Simulation summary

Calculations on Na7Ag in Fm-3m, no. 225 with DFT (r2SCAN) yield a D_calc of 1.76 g cm⁻³, a formation energy with respect to competing phases of 84 meV per atom and a total DOS at the Fermi energy of 0.42 per eV per atom. With r2SCAN+rVV10, we obtain for LiSrSb in P63/mmc, no. 194 a D_calc of 4.31 g cm⁻³, a formation energy with respect to competing phases of 10 meV per atom and a cohesive energy of 3.25 eV/atom. Calculations on KAu5Cd4 in P4/mmm, no. 123 with DFT (r2SCAN) yield a D_calc of 11.63 g cm⁻³, a cohesive energy of 2.41 eV/atom and a total DOS at the Fermi energy of 0.26 per eV per atom. Calculations on TbNi2P2 in I4/mmm, no. 139 with DFT (r2SCAN) yield a D_calc of 8.06 g cm⁻³, a formation energy with respect to competing phases of -15 meV per atom and a total DOS at the Fermi energy of 0.30 per eV per atom. With DFT (r2SCAN), we obtain for ZrRuSb in P-62m, no. 189 a D_calc of 9.20 g cm⁻³, a cohesive energy of 5.46 eV/atom and a total DOS at the Fermi energy of 0.694 per eV per atom. With DFT (r2SCAN), we obtain for Mo5GeB2 in I4/mcm, no. 140 a D_calc of 9.27 g cm⁻³, a formation energy with respect to competing phases of 27 meV per atom, a cohesive energy of 5.87 eV/atom and a total DOS at the Fermi energy of 0.60 per eV per atom. Calculations on Li4BN2Cl in P4/mmm, no. 123 with DFT (r2SCAN) yield a D_calc of 1.61 g cm⁻³ and a formation energy with respect to competing phases of 24 meV per atom. With DFT (r2SCAN), we obtain for Cu2ZnGa in Pnma, no. 62 a D_calc of 8.51 g cm⁻³, a formation energy with respect to competing phases of 21 meV per atom and a total DOS at the Fermi energy of 0.23 per eV per atom. Measurements on SnOF2 (cubic) find a density of 4.77 g/cm³. With r2SCAN+rVV10, we obtain for SnOF2 in Pnma, no. 62 a D_calc of 5.20 g cm⁻³, a formation energy with respect to competing phases of 68 meV per atom and a cohesive energy of 4.36 eV/atom. Calculations on lithium scandate (LiScO2) in I41/amd, no. 141 with DFT (r2SCAN) yield a D_calc of 3.44 g cm⁻³ and a cohesive energy of 6.07 eV/atom. As measured, Li7Ge2 (Cmmm) has a density of 2.25 g/cm³. With DFT-PBEsol, we obtain for Li7Ge2 in P-3m1, no. 164 a D_calc of 2.42 g cm⁻³ and a total DOS at the Fermi energy of 0.23 per eV per atom. When ZrI3 (P63/mcm) is measured, the density is 5.18 g/cm³ (hexagonal). With r2SCAN+D4, we obtain for zirconium triiodide (ZrI3) in P63/mcm, no. 193 a D_calc of 5.00 g cm⁻³ and a formation energy with respect to competing phases of 7 meV per atom. In the lab, K2TiO3 (Cmcm) shows a density of 3.1 g/cm³ (orthorhombic, 298 K). With r2SCAN+rVV10, we obtain for potassium metatitanate (K2TiO3) in Cmcm, no. 63 a D_calc of 3.09 g cm⁻³, a formation energy with respect to competing phases of -61 meV per atom and a cohesive energy of 5.25 eV/atom. Calculations on W2Os5BeB2 in P4/mbm, no. 127 with DFT (r2SCAN) yield a D_calc of 18.60 g cm⁻³, a formation energy with respect to competing phases of 9 meV per atom, a cohesive energy of 7.47 eV/atom and a total DOS at the Fermi energy of 0.43 per eV per atom. Calculations on Zn3WN4 in I-42m, no. 121 with DFT (r2SCAN) yield a D_calc of 7.46 g cm⁻³, a formation energy with respect to competing phases of 11 meV per atom and a cohesive energy of 4.35 eV/atom. Calculations on LiPd2B in Amm2, no. 38 with DFT (r2SCAN) yield a D_calc of 7.98 g cm⁻³, a cohesive energy of 4.20 eV/atom and a total DOS at the Fermi energy of 0.295 per eV per atom. Calculations on ZrZnGe in I4/mmm with DFT (r2SCAN) yield a D_calc of 7.31 g cm⁻³, a formation energy with respect to competing phases of -9 meV per atom, a cohesive energy of 4.28 eV/atom and a total DOS at the Fermi energy of 0.36 per eV per atom. As measured, TlS (I4/mcm) has a density of 7.62 g/cm³ (tetragonal). Calculations on TlSe-type thallium monosulfide with r2SCAN+rVV10 yield a D_calc of 7.61 g cm⁻³, a formation energy with respect to competing phases of -1 meV per atom and a cohesive energy of 3.04 eV/atom. Calculations on foordite tin niobate with r2SCAN+rVV10 yield a D_calc of 5.75 g cm⁻³, a formation energy with respect to competing phases of -31 meV per atom and a cohesive energy of 6.43 eV/atom. Calculations on Pt3Se2I2 in R3m, no. 160 with DFT-PBE yield a D_calc of 5.35 g cm⁻³, a formation energy with respect to competing phases of 126 meV per atom and a cohesive energy of 3.63 eV/atom. Experimentally, ZnGa2Se4 (I-4) has a density of 5.21 g/cm³ (defect chalcopyrite, structure uncertain). Calculations on defect chalcopyrite zinc gallium selenide with r2SCAN+rVV10 yield a D_calc of 5.21 g cm⁻³, a formation energy with respect to competing phases of -28 meV per atom and a cohesive energy of 3.41 eV/atom. Calculations on NaCu3TiSe4 in P-43m, no. 215 with r2SCAN+rVV10 yield a D_calc of 4.85 g cm⁻³, a formation energy with respect to competing phases of 9 meV per atom and a cohesive energy of 4.02 eV/atom. With DFT (r2SCAN), we obtain for Li3Ni2Cu3 in P-62m, no. 189 a D_calc of 5.45 g cm⁻³, a cohesive energy of 3.20 eV/atom and a total DOS at the Fermi energy of 0.457 per eV per atom. Calculations on NaLi2Ni2N2 in Cmmm, no. 65 with r2SCAN+rVV10 yield a D_calc of 3.46 g cm⁻³, a formation energy with respect to competing phases of 20 meV per atom, a cohesive energy of 3.70 eV/atom and a total DOS at the Fermi energy of 0.30 per eV per atom. With DFT (r2SCAN), we obtain for KCdSb in P4/nmm a D_calc of 4.70 g cm⁻³ and a cohesive energy of 2.02 eV/atom. Experiment gives AgTe (empressite, Pnma) a density of 7.51 g/cm³ (298 K). Calculations on AgTe in P21/c, no. 14 with r2SCAN+rVV10 yield a D_calc of 7.47 g cm⁻³, a formation energy with respect to competing phases of 42 meV per atom and a cohesive energy of 2.86 eV/atom. With DFT (r2SCAN), we obtain for W2ReSi2 in I4/mmm, no. 139 a D_calc of 14.36 g cm⁻³, a cohesive energy of 6.70 eV/atom and a total DOS at the Fermi energy of 0.515 per eV per atom. With DFT (r2SCAN), we obtain for Ba3CuZnSb3 in Amm2 a D_calc of 5.56 g cm⁻³, a formation energy with respect to competing phases of 72 meV per atom, a cohesive energy of 3.31 eV/atom and a total DOS at the Fermi energy of 0.23 per eV per atom. Calculations on DyCu4In in F-43m, no. 216 with DFT (r2SCAN) yield a D_calc of 9.60 g cm⁻³ and a total DOS at the Fermi energy of 0.04 per eV per atom. Calculations on Na2PdP2 in P4/mbm, no. 127 with r2SCAN+rVV10 yield a D_calc of 4.07 g cm⁻³, a cohesive energy of 3.33 eV/atom and a total DOS at the Fermi energy of 0.31 per eV per atom. With DFT (r2SCAN), we obtain for barium hydride fluoride (BaHF) in F-43m, no. 216 a D_calc of 4.30 g cm⁻³ and a cohesive energy of 4.14 eV/atom. With DFT (r2SCAN), we obtain for BaSrPt2C6 in P6mm a D_calc of 7.29 g cm⁻³, a formation energy with respect to competing phases of 2 meV per atom, a cohesive energy of 6.47 eV/atom and a total DOS at the Fermi energy of 0.32 per eV per atom.